Calculated properties

[r2SCAN+rVV10] Si(100)-p(2×2) (bare surface, buckled dimers), reaction Si3H8 → SiH2(SiH3)* + SiH3*, 1.18 nm² cell (remark: an unconfirmed saddle): lower bound on the magnitude of the imaginary vibrational frequency at the transition state = 129 1/cm
[rev-vdW-DF2] reaction Ti(N(CH3)2)2Cp(NH)* → Ti(HN(CH3)2)(N(CH3)2)CpN* on N/Ti-terminated TiN(100) (remark: this method puts whole depositions too far uphill): surface reaction energy ΔE, each adsorbate in its own cell = 1.10 eV
[binary-encounter-Bethe (BEB) theory on Hartree-Fock orbitals with an ωB97M-V threshold] gaseous AlBr2I, name: dibromoiodoaluminium (remark: not checked against measurements): total ionization cross section at an incident electron energy of 100 eV = 13.9 Å², total ionization cross section at an incident electron energy of 200 eV = 10.2 Å², total ionization cross section at an incident electron energy of 500 eV = 5.62 Å², total ionization cross section at an incident electron energy of 1000 eV = 3.32 Å²
[r²SCAN] MoSi2 [I4/mmm], freestanding 0.59-nm-thick (101)-oriented thin film, 6 atomic layers, both faces Si-terminated and cut 0.99 Å above the next Mo layer: N(E_F) = 0.449 states/(eV atom)
[LAK on r2SCAN geometries] InGaZnO4 in the amorphous phase, O atom (bonded to 2 In and 1 Ga; 3.77 Å from the defect) at interstitial H (charge +1; as a hydroxyl; nearest metals Ga at 2.4 Å, Zn at 2.5 Å, In at 2.7 Å, Ga at 2.8 Å and In at 3.1 Å) (remark: such values missed their lab check; a learned potential made the glass; the sign means little, as η is near 1): C_Q(¹⁷O) = 3.56 MHz
[transition-state theory on r2SCAN+rVV10] OH-terminated a-MoO3 (4.1 OH/nm²) as a model for molybdenum native oxide, reaction C6H11O* + H* → C6H12O at a full inhibitor layer of 3-hexyne (bound by hexyne + H* → C6H11*; 2.7 per nm²), 1.46 nm² cell (remark: this method missed its lab check on layers' densities and losses; one patch of a glass that a learned potential made; the reference surface relaxed to a lower form): activation energy of the forward reaction from the local Arrhenius slope at 250 °C = 1.20 eV, log10(A/s⁻¹) for the forward reaction at 250 °C = 12.9, log10 k_fwd (k_fwd in s⁻¹) at 250 °C = 1.3, log10 of the rate constant of the reverse reaction in s⁻¹ at 250 °C = 9.6, activation energy from the local Arrhenius slope for gaseous product desorption at 250 °C = 1.75 eV, log10 of the pre-exponential factor for product desorption in s⁻¹ at 250 °C = 18.9
[optB88-vdW//rev-vdW-DF2] C2* decomposition to 2 C* over IrAl(110) with mixed Al–Ir termination (remark: not checked against measurements): surface reaction energy ΔE, each adsorbate in its own cell = 1.36 eV
[r2SCAN-D4//PBE0-D3(BJ)] the gas-phase reaction AlCl2(OMe) → AlHCl2 + HCHO (remark: not checked against measurements): molar enthalpy of reaction, Δ_rH_m, at 298 K = 220.8 kJ mol⁻¹
[PBEsol + Landauer transport] P at the Σ5 (310)[001] symmetric tilt grain boundary in fcc Rh, interstitial, 4.38 solute atoms per nm² (remark: the same calculation in r2SCAN missed its lab check on pure metals' clean boundaries; the solute changed the boundary's structure; may not be converged): increase in resistance-area product over the clean boundary = 0.012 fΩ m², specific resistance = 0.555 fΩ m², electron reflection coefficient R (mean) = 56.6 %, conductance per area from the Landauer formula = 1.019 ×10¹⁵ S/m²
[r2SCAN+rVV10] near-interface Ge dangling bond backed by three Ge, SiO2 on Ge(001), 1.1 Å into the Ge from interface 2, total charge 0, reaction: Ge• + H2 → Ge-H + H (remark: one path at one site in one model; the end was held apart, and is no minimum; not checked against measurements): final-state energy on the reaction path, measured from the unreacted neutral dangling bond and isolated H2 = 1.39 eV
[ωB97M-V//ωB97X-D3(BJ)] the gas-phase dissociation ZnF(OH)⁺ → Zn(OH) + F⁺ (remark: not checked against measurements): dissociation energy (T = 0 K) = 11.32 eV
[rev-vdW-DF2] the reaction CHC(O)O* + O* → CC(O)O* + OH* on Mo(321) (remark: this method missed its lab check): E_a relative to separately adsorbed reactants = 1.14 eV
[ωB97M-V//ωB97X-D3(BJ)] the gas-phase dissociative electron attachment e⁻ + SiEt2Cl → SiEt2⁻ + Cl (remark: not checked against measurements): 0 K thermochemical limit for the reaction = 3.29 eV
[RPBE//r2SCAN+rVV10] amorphous Al2O3 with 7.2 OH per nm², reaction O-H* + HfCl4 → O-HfCl3* + HCl (first ligand exchange), 1.11 nm² cell (remark: not checked against measurements; one patch of a glass that a learned potential made; other bonds change too): E_ads of the unreacted molecule (negative = bound) = -0.43 eV, net reaction energy including product desorption, from separated reactants to separated products = 0.08 eV, energy change from separated reactants to products still adsorbed on the surface = 0.17 eV, energy required to desorb the gaseous product = -0.10 eV
[r2SCAN with semicore states] amorphous ternary oxide containing gallium and zinc in a mole ratio of 1 to 2, O atom (bonded to 1 Ga and 2 Zn at 1.83 to 1.93 Å), defect-free, quenched sample 1 (remark: such values missed their lab check; a learned potential made the glass): C_Q(¹⁷O) = 4.78 MHz
[r2SCAN+rVV10 with HSE06 band edges] gamma-InSe, Zn_i (remark: a lower state may be missing; a charge may not be stable): 0–0 transition energy for hole capture starting from charge state +1 = 0.85 eV, Franck–Condon relaxation energy on hole trapping by the +1 charge state = 0.50 eV
[DD-RSH-CAM] sinoite (Si2ON2), Co_i (remark: a lower state may be missing; this method missed its lab check on levels): zero-phonon transition energy for electron capture by the q = +2 defect = 4.30 eV, relaxation energy E_rel (electron capture, initial charge +2) = 0.86 eV, avg. phonon energy (e⁻ capture at q = +2) = 85 meV, Huang–Rhys factor S (lower bound, electron capture, q = +2) = 10.1, classical energy barrier to non-radiative electron capture by the defect in charge state +2 = 3.46 eV, photoluminescence peak energy for radiative recombination of a conduction-band electron with the defect in charge state +2 = 3.44 eV
[ωB97M-V/SMD//B3LYP-D4] aqueous-phase attack of the H2PO4⁻ ion that cleaves the Si–N bond of Si(NH2)2F-NHSiH3 (a cluster representing silicon nitride), 3 further explicit waters, etchant at 1 mol/L, associative path (remark: this method missed its lab check): G_rel of the reactant complex (RC) at 25 °C, with the infinitely separated reactants set to zero = 15.6 kJ mol⁻¹, free energy of TS1 (Si–O formation with H transfer) relative to the isolated reactants at 25 °C = 26.1 kJ mol⁻¹, ΔG(INT1, adduct) at 25 °C relative to separated reactants = -30.1 kJ mol⁻¹, ΔG‡(TS2, H transfer) measured from the separated reactants at 25 °C = 0.8 kJ mol⁻¹, Gibbs energy ΔG of the 2nd intermediate (addition complex) relative to the infinitely separated reactants at 25 °C = -11.3 kJ mol⁻¹
[ωB97M-V/SMD//B3LYP-D4] hydrolysis of the Si-Si bond in Si(OH)3-SiH3 (a cluster model of silicon) in aqueous solution, 4 further explicit waters, in pure water, associative path (remark: this method missed its lab check): Gibbs free energy of activation ΔG‡ at 25 °C for the greatest climb from the reactants or any previously reached minimum = 92.8 kJ mol⁻¹, log₁₀(k_TST/s⁻¹) per bond (pure H₂O, 25 °C) = -3.5
[PBEsol on rescaled r2SCAN geometries] RhAl [Pm-3m], V_Rh–F complex, F next to 2 Al (remark: not checked against measurements): binding energy of interstitial fluorine to the vacancy excluding ZPE (positive for attraction) = 2.95 eV, E_b(F–vacancy) for interstitial F (positive = bound, incl. r²SCAN ZPE) = 2.97 eV
[ωB97M-V/SMD//B3LYP-D4 with 12 explicit outer waters] [RuF6]3- (solvent: water), octahedral, doublet: Σq_IAO(outer H2O) = -0.76 e
[ωB97M-V//ωB97X-D3(BJ)] gaseous ZrMeF, name: fluoro(methyl)zirconium: Zr 5s weight in the excess-electron MO of the relaxed anion = 65 %, Zr 4d weight in the excess-electron MO of the relaxed anion = 22 %, excess-electron MO fraction outside the free atoms' occupied AO shells (optimized anion) = 11 %, √⟨r²⟩ of the excess-electron orbital at the anion's equilibrium structure = 2.6 Å
[HSE06-D3//r2SCAN+rVV10] HfCl4 adsorbed on hydroxylated monoclinic ZrO2(001), with 7.5 bridging OH per nm², coverage 0.93 per nm², intact (remark: not checked against measurements): E_ad (negative values indicate attraction to the surface) = -3.00 eV
[PBEsol (partly with r2SCAN force constants) + T-matrix and Boltzmann transport] Ge-I, Ti_Ge, neutral, 1e20 defects/cm³ (remark: the same calculation in r2SCAN missed its lab check; from a small supercell, whose images affect the defect strongly; the host's gap nearly or wholly closes in this functional): κ_L (300 K, boundary MFP 20 nm) = 5.44 W/m-K, κ_L (300 K, boundary MFP 100 nm) = 9.45 W/m-K, κ_L (300 K, boundary MFP 1000 nm) = 14.5 W/m-K